First-principles data

When a substitutional germanium dopant next to a silicon self-interstitial in diamond cubic silicon in #227 (charge -1, spin 1/2, about Cs symmetry, nucleus: Si with 4 Si at 2.36 to 2.37 Å, 2.94 Å from the atom with the most spin, mean of 2 alike) is calculated with PBEsol on HSE06 geometries (remark: probably depends on the cell's size; sensitive to the k-mesh), the Voronoi spin population of the atom is 0.025 electrons.
We ran DD-PBE0 on HSE06 geometries on a chlorine substitutional on carbon next to the hydrogen interstitial in 4H-silicon carbide (4H polytype, charge +1, spin 1/2, on the quasi-cubic site of C, about C1 symmetry, nucleus: Si with 4 C at 1.88 to 1.89 Å, 4.88 Å from the atom with the most spin) and found that its Voronoi spin population of the atom is 0.009 electrons.